* substrate-free HfO$_{2}$ film with a thickness of 8 cation layers, cut parallel to the (101) plane of the polar Pca21 crystal, polar c axis, 1 O replaced with Cl (2 Cl per O) on each face of a 36 Å² surface cell: r²SCAN+rVV10 (remark: not checked against measurements; it may have no barrier to the lower form; only metastable) mean bond length of Cl bound to 1 cation (at the polarization's negative face) 2.36 Å, mean Bader charge of Cl bound to 1 cation (at the polarization's negative face) -0.63 e, average bond length of 3-fold coordinated O at the negative polar surface 2.09 Å, average partial charge (Bader) of O with cation coordination number 3 at the negative polar surface -1.29 e